Simulation summary

With revPBE, we obtain for a nanosheet of ordered Hg0.5Zn0.5Cl2 (+3% in-plane uniaxial strain perpendicular to the shortest lattice vector, other dimensions fixed) an electron affinity of 5.0 eV.

Calculations on a nanosheet of GeBi2SeTe3 with PW91 (remark: doubtful) yield an electron affinity of 5.1 eV.

With GGA-PBEsol, we obtain for a nanosheet of SnSb2S2Te2 (isotropic in-plane strain of -1%) (remark: doubtful) an electron affinity of 4.0 eV.

With GGA-PBE, we obtain for a nanosheet of TiHf2S4Se2 an electron affinity of 5.4 eV.

With HSE, we obtain for a nanosheet of Hf2ZrTi2S10 an electron affinity of 5.2 eV.

Calculations on a nanosheet of MoSSe with r²SCAN (remark: doubtful) yield an electron affinity of 4.0 eV.

Calculations on a nanosheet of In8Te4Se3S with PBE0@PBE (remark: doubtful) yield an electron affinity of 3.6 eV.

With RPBE, we obtain for a nanosheet of molybdenum disulfide an electron affinity of 4.3 eV.

Calculations on a nanosheet of germanium disulfide (-1.5% in-plane uniaxial strain perpendicular to the shortest lattice vector) with GGA-PBEsol yield an electron affinity of 4.1 eV.

Calculations on a nanosheet of HfSSe (uniaxial strain of -1.6% parallel to the shortest primitive vector) with GGA-PBE yield an electron affinity of 5.0 eV.

With revTPSS, we obtain for a nanosheet of indium monosulfide (isotropic in-plane strain of +1.6%) an electron affinity of 4.6 eV.

With LDA, we obtain for a sheet of InTe (on the lattice of InSe) an electron affinity of 3.8 eV.

With r2SCAN+D3(BJ), we obtain for a nanosheet of arsenic triselenide an electron affinity of 4.3 eV.

Calculations on a nanosheet of lead(II) oxide with GGA-PBE yield an electron affinity of 2.3 eV.

With HSE06@PBE, we obtain for a sheet of Hf2S3Se (+3% uniaxial strain in its plane, at right angles to a shortest lattice vector, other dimensions held) an electron affinity of 4.6 eV.

Calculations on a nanosheet of SnSSe (uniaxial strain of -1.2% parallel to the shortest primitive vector) with HSE06@PBE (remark: doubtful) yield an electron affinity of 5.2 eV.

Calculations on a nanosheet of Sn2PtS2Se4 with HSE06@PBE yield an electron affinity of 4.4 eV.

Calculations on a nanosheet of GaSbSe2Te (isotropic in-plane strain of +3%) with GGA-PBEsol (remark: doubtful) yield an electron affinity of 5.3 eV.

With GGA-PBEsol, we obtain for a nanosheet of GeSSe (remark: doubtful) an electron affinity of 5.9 eV.

Calculations on a nanosheet of BePO3 with revPBE yield an electron affinity of 3.1 eV.

Calculations on a sheet of Hf2TiSnS8 (+1% uniaxial strain in its plane, at right angles to a shortest lattice vector) with GGA-PBEsol yield an electron affinity of 5.7 eV.

Calculations on a sheet of GeBi2Te4 (-0.8% biaxial strain in its plane) with GGA-PBEsol (remark: doubtful) yield an electron affinity of 4.7 eV.

With HSE06@PBE, we obtain for a nanosheet of Ga3TeS2 an electron affinity of 3.7 eV.

With HSE03, we obtain for a nanosheet of Sn3SSe5 (isotropic in-plane strain of +2%) (remark: doubtful) an electron affinity of 5.2 eV.